DFT results

[r2SCAN meta-GGA] RbRh8Al6Te2 (P4/mmm, No. 123): shear modulus = 52 GPa, Young's modulus = 129 GPa
[r2SCAN+rVV10] Sr9Bi2Te6 (C2/m, No. 12): formation energy = -1.73 eV per atom